Computed values

## PtIr3SiGe3 (space group Pm)
DFT (r2SCAN) results
mean density of states in a window of roughly ±0.2 eV centred on EF: 0.314 states/eV per atom

## titanium monosulfide (TiS) (space group P4/nmm)
DFT (PBE) results
mean density of states in a window of roughly ±0.2 eV centred on EF: 0.847 states/eV per atom
average vF: 2.533 10⁵ m/s
free-carrier plasma energy averaged over all directions: 4.207 eV
intraband plasma energy for polarisation parallel to the basal plane: 5.044 eV
Drude plasma energy ħω_p along the c axis: 1.488 eV
product of resistivity and electron mean free path, averaged over directions: 10.20 10⁻¹⁶ Ω m²

## Ru2Rh intermetallic (space group Cmcm), -2.4% uniaxial strain parallel to [100]
DFT (PBEsol) results
mean density of states in a window of roughly ±0.2 eV centred on EF: 0.844 states/eV per atom
total energy per atom referenced to zero strain: 13.09 meV/atom
σ (uniaxial, tension positive): -13.30 GPa

## palladium platinum nickel germanide (Pd2PtNiGe2) (space group P-6m2)
DFT (PBEsol) results
mean density of states in a window of roughly ±0.2 eV centred on EF: 0.524 states/eV per atom

## lead silicide (PbSi7) (space group Pm), fixed GeSi7 cell
DFT (r2SCAN) results
mean density of states in a window of roughly ±0.2 eV centred on EF: 0.061 states/eV per atom

## ordered VS0.5Se1.5 (space group P3m1)
DFT (LDA) results
mean density of states in a window of roughly ±0.2 eV centred on EF: 0.988 states/eV per atom
near-EF spin polarization: -8.89 %
largest local spin magnetic moment μ_spin: 0.211 μ_B

## Mg6AuAg intermetallic (space group P4/mmm)
LAK results
mean density of states in a window of roughly ±0.2 eV centred on EF: 0.315 states/eV per atom

## ordered Hf0.5Zr0.5C (space group R-3m), +3% biaxial strain in (0001), no Poisson relaxation
DFT (PBE) results
mean density of states in a window of roughly ±0.2 eV centred on EF: 0.149 states/eV per atom
total energy per atom referenced to zero strain: 38.16 meV/atom
half-trace of the in-plane stress tensor (compression negative): 14.91 GPa

## In2Ga2AsBi3 (space group Imm2), at 0.5 GPa
DFT (r2SCAN) results
mean density of states in a window of roughly ±0.2 eV centred on EF: 0.479 states/eV per atom

## Mn2FeCo intermetallic (space group Immm), +2.4% (001) biaxial strain
revPBE results
mean density of states in a window of roughly ±0.2 eV centred on EF: 1.255 states/eV per atom
average vF: 2.386 10⁵ m/s
near-EF spin polarization: 41.35 %
largest local spin magnetic moment μ_spin: 2.181 μ_B

## silicon carbide (SiC) (space group P-6m2)
WC results
mean density of states in a window of roughly ±0.2 eV centred on EF: 0.277 states/eV per atom
average vF: 10.91 10⁵ m/s

## hexagonal niobium diboride
vdW-DF-cx results
mean density of states in a window of roughly ±0.2 eV centred on EF: 0.331 states/eV per atom
average vF: 8.315 10⁵ m/s